Simulation summary

amorphous HfO2 surface bearing 6.7 OH groups per nm², reaction Hf(NMe2)4 → HfC8H24N4(H)* (in which the surface's O-H bond parts, with what it took from the surface in brackets; Hf(NMe2)4 = tetrakis(dimethylamido)hafnium) at a full inhibitor layer of FC6H4NH2 (bound by FC6H4NH2 + OH* → C6H5NF* + H2O; 3.3 per nm²), less one molecule per cell,, lateral cell area: 1.19 nm² / optB88-vdW//r2SCAN+rVV10 (remark: not checked against measurements; from a constrained structure, not a true saddle; one patch of a glass that a learned potential made) / energy of the transition state with respect to the separated reactants -1.43 eV
(101) surface of α-cristobalite SiO2 at a coverage of 4.9 OCH3 nm⁻², MoOCl4 adsorbed, lateral cell area: 1.63 nm² / HSE06-D3(BJ)//r2SCAN+rVV10 (remark: not checked against measurements) / adsorption energy for molecular (undissociated) adsorption, negative if favourable -0.75 eV
TiN(100) (clean surface), reaction MoCl5 → MoCl4* + Cl* at a full inhibitor layer of benzoic acid (bound by PhCOOH → C7H5O2* + ½ H2; 5.6 per nm²), lateral cell area: 1.78 nm² / optB88-vdW//r2SCAN+rVV10 (remark: not checked against measurements; a surface atom is drawn up, over an unknown barrier; from a constrained structure, not a true saddle) / energy of the transition state with respect to the separated reactants 4.25 eV / change in transition-state energy due to the inhibitor (inhibited − uninhibited, most favorable site on each) 9.32 eV
bare Ru(0001) slab, reaction Ru(tmm)(CO)3 → C7H5O3Ru* + H* (by C-H scission; Ru(tmm)(CO)3 = tricarbonyl(trimethylenemethane)ruthenium) at a full inhibitor layer of butylsilane (bound by SiH3(nBu) → SiC4H10* + H2; 6.3 per nm²), less one molecule per cell,, 10 Pa gas pressure, 1.57 nm² cell / transition-state theory on optB88-vdW//r2SCAN+rVV10 (remark: not checked against measurements; from a constrained structure, not a true saddle; the inhibitors move aside, over an unknown barrier; the reference layer relaxed to a lower form; with estimated vibrations) / lg(k/s⁻¹) for the reaction starting from the adsorbed state, 250 °C -37.6